When Cl substituting for P (next to 3 Ta and 3 W) in TaW2MoP4 [P-6m2] (1 in 16) is calculated with DFT-r2SCAN, the mean density of states in a window of roughly ±0.4 eV centred on EF is 0.433 states/eV per atom.
When the neutral phosphorus vacancy (VP) (6-fold site) in Cr6MgP4 [No. 187] (simulation box of 33 atoms) is calculated with DFT-r2SCAN (remark: doubtful: it relaxed to a cell whose proportions differ from the given one's by over 8%), the mean density of states in a window of roughly ±0.4 eV centred on EF is 0.694 states/eV per atom, the spin polarization near the Fermi level is 18.45 %, the cell spin magnetic moment is 37.57 Bohr magnetons and the max. atomic spin moment ms is 2.908 Bohr magnetons.
We ran DFT-PBEsol on lutetium at the cadmium position (LuCd) in B1 CdO (Lu doping level: 12.5%) and found that its mean density of states in a window of roughly ±0.4 eV centred on EF is 0.075 states/eV per atom.
When As substituting for Sn (next to 2 Ge, 1 Si and 1 Sn) in Sn3Ge3Si2 [Pm] (1 in 12) is calculated with DFT-HSE06, the mean density of states in a window of roughly ±0.4 eV centred on EF is 0.154 states/eV per atom.
We ran DFT-r2SCAN on manganese at the vanadium position (Mn_V) (site 1 of 4) in Mo3V8Ti [No. 156] (1 in every 24 substituted) and found that its mean density of states in a window of roughly ±0.4 eV centred on EF is 0.711 states/eV per atom.
When a neutral Ba vacancy in trigonal BaSi2 [P-3m1] (27-atom cell) is calculated with DFT-PBEsol, the mean density of states in a window of roughly ±0.4 eV centred on EF is 0.417 states/eV per atom.
When Ag substituting for Cu in Sr3Au4Cu2 [C2/m] (1 in 6) is calculated with DFT-HSE06, the mean density of states in a window of roughly ±0.4 eV centred on EF is 0.326 states/eV per atom.
When Cl substituting for P in Ni3P [P1] (1 in 8) is calculated with DFT-r2SCAN, the mean density of states in a window of roughly ±0.4 eV centred on EF is 0.673 states/eV per atom.
When Li substituting for Pd (site 1 of 2) in La8PtPd5 [I-4] (1 in 10) is calculated with DFT-HSE06, the mean density of states in a window of roughly ±0.4 eV centred on EF is 0.783 states/eV per atom.
We ran DFT-r2SCAN on Cd substituting for Mg in BaSr2Mg [C2/m] (1 in 8) and found that its mean density of states in a window of roughly ±0.4 eV centred on EF is 1.060 states/eV per atom.
When Te substituting for Se (3-fold site) in ScSe5 [Cmcm] (1 in 30) is calculated with HSE12s (remark: doubtful), the mean density of states in a window of roughly ±0.4 eV centred on EF is 0.207 states/eV per atom.
When GaTiF6 [No. 148] is calculated with r²SCAN-L, the mean density of states in a window of roughly ±0.4 eV centred on EF is 0.370 states/eV per atom, the spin polarization near the Fermi level is 99.93 % and the max. atomic spin moment ms is 0.900 Bohr magnetons.
We ran DFT-r2SCAN on PdLa4SeS2 [No. 10] and found that its mean density of states in a window of roughly ±0.4 eV centred on EF is 0.591 states/eV per atom.
When AlAg5 [No. 123] is calculated with r²SCAN+D3(BJ), the mean density of states in a window of roughly ±0.4 eV centred on EF is 0.265 states/eV per atom.
When AlPt3 [No. 221] is calculated with WC, the mean density of states in a window of roughly ±0.4 eV centred on EF is 0.588 states/eV per atom.
We ran DFT-HSE06 on MoNb2Hf [No. 216] and found that its mean density of states in a window of roughly ±0.4 eV centred on EF is 1.177 states/eV per atom.
When Al2Mo5 [R-3m] is calculated with DFT-PBEsol, the mean density of states in a window of roughly ±0.4 eV centred on EF is 0.829 states/eV per atom.
We ran rev-vdW-DF2 on Ti3TaAl2C2 [P3m1] and found that its mean density of states in a window of roughly ±0.4 eV centred on EF is 0.380 states/eV per atom.
We ran HISS on carbon at the boron position (CB) in FeW2B2 [No. 127] (1 in every 12 substituted) and found that its mean density of states in a window of roughly ±0.4 eV centred on EF is 0.312 states/eV per atom, its spin polarization near the Fermi level is 21.55 %, its cell spin magnetic moment is 16.79 Bohr magnetons and its max. atomic spin moment ms is 2.717 Bohr magnetons.
When A15 Cr3Rh [Pm-3n] is calculated with TPSS, the mean density of states in a window of roughly ±0.4 eV centred on EF is 1.451 states/eV per atom.
When thallium at the aluminum position (TlAl) (site 2 of 4) in Al8Hf3Sc [No. 8] (1 in every 24 substituted) is calculated with optB88-vdW, the mean density of states in a window of roughly ±0.4 eV centred on EF is 0.371 states/eV per atom.
When In2La6NO [No. 225] is calculated with OFR2, the mean density of states in a window of roughly ±0.4 eV centred on EF is 0.560 states/eV per atom.
When MnFe2Co2 [P3m1] is calculated with DFT-r2SCAN, the mean density of states in a window of roughly ±0.4 eV centred on EF is 0.930 states/eV per atom, the spin polarization near the Fermi level is -67.64 % and the max. atomic spin moment ms is 3.539 Bohr magnetons.
When Al3RhCu2 [No. 123] is calculated with DFT-r2SCAN, the mean density of states in a window of roughly ±0.4 eV centred on EF is 0.312 states/eV per atom.
We ran DFT-r2SCAN on arsenic at the bismuth position (AsBi) in Sc2PBi [No. 194] (1 in every 8 substituted) and found that its mean density of states in a window of roughly ±0.4 eV centred on EF is 0.372 states/eV per atom.
When tungsten at the niobium position (WNb) in Rh2Ru4NbTa [No. 123] (1 in every 4 substituted) is calculated with DFT-r2SCAN, the mean density of states in a window of roughly ±0.4 eV centred on EF is 0.877 states/eV per atom.
We ran DFT-PBEsol on the neutral aluminum vacancy (VAl) (next to 5 Al, 5 Cu and 2 Zr) in Al7Cu5Zr [No. 5] (simulation box of 26 atoms) and found that its mean density of states in a window of roughly ±0.4 eV centred on EF is 0.297 states/eV per atom.
We ran DFT-r2SCAN on RhMn3Nb2 [No. 194] and found that its mean density of states in a window of roughly ±0.4 eV centred on EF is 1.009 states/eV per atom.
When Au5CuSn6 [P-31m] is calculated with optB88-vdW, the mean density of states in a window of roughly ±0.4 eV centred on EF is 0.360 states/eV per atom.
We ran DFT-r2SCAN on cobalt at the molybdenum position (CoMo) in Ni3Mo [No. 194] (1 in every 6 substituted) and found that its mean density of states in a window of roughly ±0.4 eV centred on EF is 0.852 states/eV per atom, its spin polarization near the Fermi level is -6.38 % and its max. atomic spin moment ms is 1.990 Bohr magnetons.
When BiPd9Nb2 [No. 123] is calculated with DFT-HSE06, the mean density of states in a window of roughly ±0.4 eV centred on EF is 0.464 states/eV per atom.
We ran optB88-vdW on osmium at the iron position (OsFe) in Al5FeSc [No. 123] (1 in every 4 substituted) and found that its mean density of states in a window of roughly ±0.4 eV centred on EF is 0.411 states/eV per atom.